First-principles data

r²SCAN shifted to the HSE06 gap predicts that Na3AlO3 (space group P21/c) has an energy at which direct absorption first reaches 1 per micrometre of 4.97 eV, a calculated optical absorption onset relative to E_g of 0.50 eV, an energy at which direct absorption first reaches 10 per micrometre of 5.54 eV, a direct contribution to the absorption coefficient at 589 nm of 0.00 per μm and an ideal solar cell efficiency for a 0.5 μm thick absorber with direct absorption only of 0.0 %.

r²SCAN shifted to the HSE06 gap predicts that KPrP4O12 (space group C2/c) (remark: 4f levels left out) has an energy at which direct absorption first reaches 1 per micrometre of 7.92 eV, a calculated optical absorption onset relative to E_g of 0.51 eV, an energy at which direct absorption first reaches 10 per micrometre of 8.56 eV, a direct contribution to the absorption coefficient at 589 nm of 0.00 per μm and an ideal solar cell efficiency for a 0.5 μm thick absorber with direct absorption only of 0.0 %.